Compound & Symmetry & System & Functional & Result \\
\hline
NbS & P3m1 & Na substituting for Nb, 1 in 18 & LDA & DOS within ~0.4 eV of E$_{F}$ 0.575 states/eV per atom \\
Ta2TiC3 & P-3m1 & N substituting for C (site 4 of 4), 1 in 24 & r²SCAN+SOC & DOS within ~0.4 eV of E$_{F}$ 0.275 states/eV per atom \\
HfZrBiSb & P$\bar{3}$m1 & Ge$_\text{Sb}$ (next to 6 Zr), site fraction 1/8 & r²SCAN+SOC & DOS within ~0.4 eV of E$_{F}$ 0.389 states/eV per atom \\
AgGa$_{4}$Al$_{3}$ & P$\bar{1}$ & - & MS1 & DOS within ~0.4 eV of E$_{F}$ 0.381 states/eV per atom \\
HfZr$_{2}$NbN$_{4}$ & P4/mmm & Ti$_\text{Zr}$, site fraction 1/8 & r2SCAN & DOS within ~0.4 eV of E$_{F}$ 0.328 states/eV per atom \\
KTiF$_{2}$Cl$_{2}$ & P4/mmm & Sr$_\text{K}$, site fraction 1/4 & HSE06 & DOS within ~0.4 eV of E$_{F}$ 0.137 states/eV per atom; spin polarization P close to the Fermi level 100 %; M$_{tot}$ per cell 5 μB; maximum atom-resolved spin moment 0.952 μB \\
CuGe$_{2}$As$_{3}$ & Cm & - & r²SCAN+SOC & DOS within ~0.4 eV of E$_{F}$ 0.106 states/eV per atom \\
γ-TiAl & P4/mmm & - & HSE12+SOC & DOS within ~0.4 eV of E$_{F}$ 0.513 states/eV per atom \\
Sn$_{2}$Ge$_{5}$Si & Pm & - & HSE06 & DOS within ~0.4 eV of E$_{F}$ 0.022 states/eV per atom \\
Hf$_{3}$AlN & Cmcm & Si$_\text{Al}$, site fraction 1/6 & r2SCAN & DOS within ~0.4 eV of E$_{F}$ 0.452 states/eV per atom \\
GdAl$_{2}$Si$_{2}$ & P$\bar{3}$m1 & - & PBEsol+U+SOC & DOS within ~0.4 eV of E$_{F}$ 0.315 states/eV per atom; maximum atom-resolved spin moment 6.888 μB; maximum absolute local orbital moment 0.001 μB \\
CoAlSi & F$\bar{4}$3m & Ir$_\text{Co}$, site fraction 1/8 & HSE06 & DOS within ~0.4 eV of E$_{F}$ 0.463 states/eV per atom \\